Computed values

We ran r²SCAN on Lu2Pt2In (P4/mbm) (constrained to the Y2Pt2In lattice) and found that its bulk modulus is 91 GPa.
When Cr6GaGe (Pm-3) is calculated with LDA (remark: doubtful: it includes the strain energy of another functional's geometry), the formation energy is -0.14 eV per atom.
We ran rVV10 on C6H11AuCl2S3 (P2_12_12_1) (+1% uniaxial strain parallel to [001]) and found that its calculated smallest direct gap is 3.010 eV.
When Ba2Ca2LiZn (Amm2) is calculated with BEEF-vdW (remark: doubtful: it includes the strain energy of another functional's geometry), the formation energy is -0.08 eV per atom.
We ran GGA-PBEsol on Hf2TiSiC4 (P3m1) (ordered P3m1 structure with 30% unlike-atom pairs) and found that its volume is 13.6 Å³ per atom.
When SnC (R3m) is calculated with r²SCAN, the formation energy is 0.70 eV per atom.
We ran GGA-PBEsol on FeRhPtNi (Pmmm) and found that its volume is 12.9 Å³ per atom.
When ZrSe2O6 (P-3m1) is calculated with DSH, the calculated smallest direct gap is 6.807 eV.
We ran GW (G₀W₀@HSE06) on Mg5BeNiSe8 (Immm) and found that its calculated band gap is 1.50 eV.
We ran DD-RSH-CAM on Al2GeSe (I-42d) (pressurized to 4 GPa) and found that its calculated band gap is 1.67 eV.
We ran LDA on MgIrZn2O6 (R3) and found that its density of states within about 0.2 eV of the Fermi level is 0.616 states/eV per atom.
When Hf5Sb4 (P6_3/mcm) is calculated with HSE06, the volume is 21.6 Å³ per atom.
When ordered HfS0.5Te1.5 (P-3m1) is calculated with rev-vdW-DF2, the volume is 28.5 Å³ per atom.
When ordered AlAs0.8Sb0.2 (I-4) (+0.75% uniaxial strain parallel to [001]) is calculated with vdW-DF2, the volume is 26.3 Å³ per atom.
When ordered Hf0.5Zr0.5Pt6In (I4/mmm) ((110) plane strained biaxially by +4.5%, remaining dimensions unchanged) is calculated with PET-MAD-S 1.6 (machine-learned potential), the energy relative to the unstrained cell is 70.94 meV/atom and the mean in-plane stress, positive in tension is 14.44 GPa.
We ran rSCAN on NiSi2 (Pnnm) and found that its density of states within about 0.4 eV of the Fermi level is 0.300 states/eV per atom.